r²SCAN+rVV10 and r²SCAN predicts that SiSe2 in I-42d has a wavenumber of the most intense Raman band of 189 cm^-1, a percent area of the most intense Raman band of 60, a Raman scattering efficiency S of the strongest mode of 2200 ×10⁻⁹ per cm per sr, a differential Raman cross section per unit volume summed over all lines of 3700 ×10⁻⁹ per cm per sr and an average electronic dielectric constant of 5.98. r2SCAN meta-GGA gives ABW-type LiZnPO₄·H₂O a wavenumber of the most intense Raman band of 3579 cm^-1, a percent area of the most intense Raman band of 19, a Raman scattering efficiency S of the strongest mode of 33 ×10⁻⁹ per cm per sr, a differential Raman cross section per unit volume summed over all lines of 170 ×10⁻⁹ per cm per sr and an average electronic dielectric constant of 2.46. r2SCAN meta-GGA gives orthorhombic Ag₂AuPS₄ in Fmm2, orthorhombic a wavenumber of the most intense Raman band of 408 cm^-1, a percent area of the most intense Raman band of 27, a Raman scattering efficiency S of the strongest mode of 2900 ×10⁻⁹ per cm per sr, a differential Raman cross section per unit volume summed over all lines of 11000 ×10⁻⁹ per cm per sr and an average electronic dielectric constant of 6.89. r2SCAN meta-GGA gives KSr4(BO3)3 in Ama2 a wavenumber of the most intense Raman band of 917 cm^-1, a percent area of the most intense Raman band of 16, a Raman scattering efficiency S of the strongest mode of 11 ×10⁻⁹ per cm per sr, a differential Raman cross section per unit volume summed over all lines of 67 ×10⁻⁹ per cm per sr and an average electronic dielectric constant of 2.93. r2SCAN meta-GGA predicts that tetragonal Ca₄AsPO in I4mm, tetragonal has a wavenumber of the most intense Raman band of 134 cm^-1, a percent area of the most intense Raman band of 47, a Raman scattering efficiency S of the strongest mode of 200 ×10⁻⁹ per cm per sr, a differential Raman cross section per unit volume summed over all lines of 430 ×10⁻⁹ per cm per sr and an average electronic dielectric constant of 6.70. r²SCAN+rVV10 and r²SCAN gives orthorhombic Ca₃GeSe₄ in Pmm2, orthorhombic a wavenumber of the most intense Raman band of 62 cm^-1, a percent area of the most intense Raman band of 60, a Raman scattering efficiency S of the strongest mode of 69000 ×10⁻⁹ per cm per sr, a differential Raman cross section per unit volume summed over all lines of 110000 ×10⁻⁹ per cm per sr and an average electronic dielectric constant of 7.78. r2SCAN meta-GGA gives tetragonal ordered Hf₀.₈₇₅Zr₀.₁₂₅O₂ in I4̄m2, tetragonal a wavenumber of the most intense Raman band of 312 cm^-1, a percent area of the most intense Raman band of 54, a Raman scattering efficiency S of the strongest mode of 240 ×10⁻⁹ per cm per sr, a differential Raman cross section per unit volume summed over all lines of 440 ×10⁻⁹ per cm per sr and an average electronic dielectric constant of 4.77. r2SCAN meta-GGA gives monoclinic Sr₂Ta₂O₇ in C2/m, monoclinic a wavenumber of the most intense Raman band of 855 cm^-1, a percent area of the most intense Raman band of 39, a Raman scattering efficiency S of the strongest mode of 130 ×10⁻⁹ per cm per sr, a differential Raman cross section per unit volume summed over all lines of 320 ×10⁻⁹ per cm per sr and an average electronic dielectric constant of 3.09.